DFT results

Ga5P2As3 in Imm2, #44 was studied in PBEsol (remark: without LO-TO splitting), where its top optical phonon equals 363 cm-1.

Within rVV10, Cr2CP2 in R-3m (remark: without LO-TO splitting) is found to have a top optical phonon of 634 cm-1.

Within MACE-MPA-0 (machine-learned potential), Au2MgZn in P4/mmm, #123 (on the lattice of Au2AgZn) (remark: without LO-TO splitting) is found to have a top optical phonon of 220 cm-1.

Within MACE-MPA-0 (machine-learned potential), Al4NSb3 in I-42m, #121 (+4.5% uniaxial strain along [110], other dimensions held) (remark: without LO-TO splitting) is found to have a top optical phonon of 471 cm-1.

Within PET-OMat-S+D3(BJ) (machine-learned potential), LiYCl4 in C2/m (+2% uniaxial strain along [010], other dimensions held) (remark: without LO-TO splitting) is found to have a top optical phonon of 305 cm-1.

Within PBEsol, MnSbO2I in P21/m (remark: not the ground state; without LO-TO splitting) is found to have a top optical phonon of 529 cm-1.

Within PBEsol, MgZnSn in F-43m (remark: without LO-TO splitting) is found to have a top optical phonon of 200 cm-1.

Al2AsSb in Pmn2_1, #31 was studied in PBEsol (remark: without LO-TO splitting), where its top optical phonon equals 359 cm-1.